| compound | space group | functional | result |
|---|---|---|---|
| atacamite (Cu2(OH)3Cl) | - | HSE06 | calculated band gap 3.7 eV |
| Ba2AlSnTe5 | Cmc21 | r2SCAN+rVV10 | ρ × λ (worst axis) 339 ×10⁻¹⁶ Ω m² |
| La2ZnRuO6 | R-3, no. 148 | r2SCAN | Zn quadrupolar coupling magnitude 4.22 MHz; maximum zinc nuclear quadrupole resonance (NQR) frequency 1.27 MHz; main component V_zz of the EFG tensor at Ru -17.4 ×10²¹ V/m²; quadrupole asymmetry parameter for ruthenium 0.00; Ru quadrupolar coupling magnitude 194 MHz; maximum ruthenium nuclear quadrupole resonance (NQR) frequency 58.2 MHz |
| CaNiGe | P21/c | r2SCAN | ρ × λ (worst axis) 52.4 ×10⁻¹⁶ Ω m² |
| SrAu7In2Si2 | C2/m, no. 12 | r2SCAN | plasma frequency 4.37 eV; v_F,rms 6.57 ×10⁵ m/s; interconnect figure of merit ρλ 18.3 ×10⁻¹⁶ Ω m²; lowest plasma frequency ω_p 3.47 eV; largest principal value of ω_p 5.26 eV; figure of merit ρλ along the optimal transport axis 13.5 ×10⁻¹⁶ Ω m² |
| Gd2Zr2O5Se2 | I4/mmm | r2SCAN shifted to the HSE06 gap | calculated absorption onset relative to the band gap 0.31 eV; direct absorption onset at α = 10 μm⁻¹ 4.03 eV; direct absorption coefficient at 589 nm 0.00 per μm; photovoltaic efficiency limit of a 0.5 μm film from direct optical transitions 4.8 % |
| Sc2HfNi4Ge4 | Immm | r2SCAN | N(E_F) 0.61 per eV per atom |
| ZrGe | Fm-3m, no. 225 | r2SCAN | mean Bader effective charge Q_B of Zr 1.55 e; mean Bader effective charge Q_B of Ge -1.55 e |